Computed values

Compound; Symmetry; Functional; Remark; E_f [eV per atom]
LaIn2Al; P4/mmm; PET-OMAD-S (machine-learned potential); -; -0.38
MoZrTa2Si2; Fmm2; vdW-DF-cx; doubtful: it includes the strain energy of another functional's geometry; -0.54
GeMoO4; I4_1md; hybrid DFT (HSE06); -; -1.74
beta-magnesium silver antimonide; -; hybrid DFT (HSE06); -; -0.28
PbB2HfS6; R-3; DFT (r2SCAN); -; -0.86
Na2Cu2SeTe; P-6m2; AM05; doubtful: it includes the strain energy of another functional's geometry; -0.46
Ba2SiGeO6; Fm-3m; DFT (r2SCAN); -; -2.52
TiCuPtAl; F-43m; PET-OMat-S (machine-learned potential); -; -0.72